compound; symmetry; system; functional; remark; result
one Nb atom on free-standing graphene with a divacancy rebuilt as three pentagons and three heptagons; -; -; rev-vdW-DF2 on r2SCAN+rVV10 geometries; not checked against measurements; ΔE‡ for passage through the sheet, relative to the landing site 3.21 eV
bixbyite indium sesquioxide; #206; Hg substitutional on In (Hg_In), on the In site with 6 O neighbours at a mean 2.19 Å, net spin 0 μB at charge +1 and 1 μB at charge 0; DD-r2SCAN; "a lower electronic state was found; such values missed their lab check"; "vertical optical emission energy, conduction band to defect, charge +1 before capture 1.20 eV; vertical excitation energy from the defect level to the CBM, initial charge state 0 3.18 eV"
RuSi; Pm-3m; Rh on Ru's site; DFT (r2SCAN); -; "q_Bader(Rh) -0.79 e; local magnetic moment on Rh 0 Bohr magnetons; V_rel 1.2 Å³; closest Rh-Si contact 2.55 Å; closest Rh-Ru contact 2.89 Å"
clean m-ZrO2(001); -; etch step NF3(g) → F (on 2 Zr) + NF2 (near the surface, with no covalent bond to it) (NF3 breaking its N-F bond), 1.07 nm² cell; r2SCAN+rVV10; the surface is metastable, as it has a lower form; "ZPE correction to the activation energy from the adsorbed state -0.03 eV; ΔZPE of the transition state relative to the separated reactants -0.01 eV; ΔZPE_ads (before reaction) 0.02 eV; ΔZPE of reaction (separated reactants → product) -0.03 eV"